First-principles data

Formula	Space group	Case	Method	Calculated band gap [eV]	experiment
orthorhombic perovskite BaZrS3(100)	-	7.1 Å thick	HSE06@PBE	2.8	bulk BaZrS3 (perovskite, Pnma): band gap = 1.73 eV (direct, UV-Vis and photoluminescence)
Bi1 Sb3 Te6	-	two-dimensional crystal	GGA-PBE	0.7	-
orthorhombic Ag1 In1 Sn1(010)	Amm2	8.7 Å thick	GGA-PBE	0.0	-
orthorhombic C1 Hf1 N2 Nb2(001)	Immm	9.4 Å thick	GGA-PBEsol	0.0	-
In4AlP3As2	P1	-	HSE06@PBE	1.0	-
monoclinic Mo3 S1 Se5	Cm	-	HSE06@PBE	1.2	-
Zr2CN	C2/m	(010) surface, 6.6 Å film	GGA-PBE	0.0	-
triclinic Ga1 In2 Se3	P1	two-dimensional crystal, number of layers: 1	DFT-LDA	1.6	-